Computed values

When an O atom (bonded to 4 In; 3.84 Å from the defect) at an O vacancy with one H 2.2 Å away (charge -1; as H on metal; the missing O was bonded to 2 In and 1 Zn; the metals nearest to the vacant site are In at 1.6 Å, Zn at 1.7 Å, In at 2.4 Å, Ga at 3.3 Å and In at 3.5 Å) in amorphous In-Ga-Zn oxide (In:Ga:Zn = 3:1:1) is calculated with r²SCAN (remark: not checked against measurements; a learned potential made the glass; it may ionize in a larger cell; metals trap two of the electrons, and in HSE06 such forms are almost never as stable as charge +1; without the cell's charged background, about 0.2 eV higher per unit of positive charge; with the core hole its sign may differ), the initial-state O 1s binding-energy shift (relative to its element's mean in the defect-free film) is 0.00 eV and the initial-state O 1s binding-energy shift (relative to the same atom without the defect) is -0.05 eV.
We ran r²SCAN on an O atom (bonded to 3 In; to 4 In without the defect; 3.68 Å from the defect) at interstitial H (charge -1; as H on metal; nearest metals In at 1.8 Å, In at 2.0 Å, In at 3.1 Å, In at 3.2 Å and In at 3.2 Å) in amorphous In2O3 (remark: not checked against measurements; a learned potential made the glass; usually not the lowest form at this charge; without the cell's charged background, about 0.2 eV higher per unit of positive charge; with the core hole its sign may differ) and found that its initial-state O 1s binding-energy shift (relative to its element's mean in the defect-free film) is -0.02 eV and its initial-state O 1s binding-energy shift (relative to the same atom without the defect) is -0.25 eV.
We ran r²SCAN on an O atom (bonded to 1 Ga and 3 Zn; 3.03 Å from the defect) at interstitial H (charge +1; as a hydroxyl; nearest metals Ga at 2.4 Å, Zn at 2.4 Å, Zn at 2.5 Å, Zn at 2.9 Å and Zn at 3.0 Å) in a-GaZnO (Ga:Zn = 1:2) (remark: not checked against measurements; a learned potential made the glass; includes a lasting rearrangement of the glass; without the cell's charged background, about 0.2 eV higher per unit of positive charge; with the core hole its sign may differ) and found that its initial-state O 1s binding-energy shift (relative to its element's mean in the defect-free film) is 0.39 eV and its initial-state O 1s binding-energy shift (relative to the same atom without the defect) is 0.04 eV.
We ran r²SCAN on an O atom (bonded to 1 Ga and 3 Zn; to 4 Zn without the defect; 3.03 Å from the defect) at an O vacancy (charge +2; the missing O was bonded to 2 Ga and 1 Zn; nearest metals Zn at 2.5 Å, Ga at 2.9 Å, Ga at 2.9 Å, Zn at 2.9 Å and Ga at 3.1 Å) in a-GaZnO (Ga:Zn = 1:1) (remark: not checked against measurements; a learned potential made the glass; includes a lasting rearrangement of the glass; without the cell's charged background, about 0.2 eV higher per unit of positive charge; with the core hole its sign may differ) and found that its initial-state O 1s binding-energy shift (relative to its element's mean in the defect-free film) is 0.22 eV and its initial-state O 1s binding-energy shift (relative to the same atom without the defect) is 0.80 eV.